Calculated properties

[SOGGA] tetragonal Zr4CoPt(100) surface in I422, thickness t = 9.7 Å: WF = 2.87 eV
[HISS] monoclinic Co2Pt3Ni4(100) surface in C2/m, thickness t = 10.4 Å: WF = 4.29 eV
[HSE06 hybrid DFT] hexagonal Ti2Al in P-62m: average DOS within approximately ±0.2 eV of the Fermi level = 0.372 states/eV per atom
[DFT-LDA] monoclinic Ge4Se3Te in Pm, neutral selenium-on-tellurium antisite defect (Se_Te), 32 atoms per supercell, pure elements as reference (remark: doubtful: it includes the strain energy of another functional's geometry): E_f = -0.30 eV
[TPSS] Sc3Pd2Al2Ga2 in Pm (remark: doubtful: it includes the strain energy of another functional's geometry): formation energy referenced to the P-6 phases of Sc3Pd2Ga4 and Sc3Pd2Al4 = -22.41 meV/atom
[HSE06 hybrid DFT] triclinic VGa2Al8 in P-1 (remark: doubtful: it includes the strain energy of another functional's geometry): ΔEf = -0.06 eV/atom
[HSE06 hybrid DFT] SrMg5In6, film, in (010) orientation,, ~7 Å thick ({110} of the parent tetragonal lattice), outermost In replaced by Ga (remark: doubtful): average DOS within approximately ±0.2 eV of the Fermi level = 0.409 states/eV per atom
[MS-PBEl] tetragonal In4BiTe3 in I4/mmm: average DOS within approximately ±0.4 eV of the Fermi level = 0.359 states/eV per atom
[BLYP] chalcopyrite AgInS2 in I-42d, Zr substituting for In, 25% Zr (remark: doubtful: the moment doesn't fit the electron count, so bands are partly filled on this k-mesh): total spin magnetic moment of the cell = 0.625 Bohr magnetons, largest atomic spin magnetic moment = 0.282 Bohr magnetons
[DFT (PBEsol)] Y4CuZn2Ga in R-3m: K0 = 71 GPa
[WC] monoclinic Mo2Co3NiSi6 in Pm (remark: doubtful: it includes the strain energy of another functional's geometry): ΔEf = -0.41 eV/atom
[DFT-LDA] orthorhombic La3PSe2(001) surface in Immm, thickness t = 12.8 Å: average DOS within approximately ±0.2 eV of the Fermi level = 0.518 states/eV per atom
[r²SCAN+SOC] YAuSi in P-6m2, (11-20) surface, 6.4 Å film: surface energy = 1.56 J/m²
[HSE06 hybrid DFT] tetragonal PdCoIn4 in P4/mmm: K0 = 92 GPa
[r²SCAN+D3(BJ)-ATM] tetragonal LaIr2Zn2B in P4/mmm: average DOS within approximately ±0.4 eV of the Fermi level = 0.263 states/eV per atom
[r2SCAN meta-GGA] hexagonal VMoIr6 in P-6m2, neutral oxygen in an interstitial position (O_i), supercell of 24 atoms: average DOS within approximately ±0.4 eV of the Fermi level = 0.508 states/eV per atom